PET-MAD-S 1.6 (machine-learned potential) gives In4AlGaSb6 (space group P3m1) (-2.4% biaxial strain in the (0001) plane) a volume of 31.9 Å³/atom.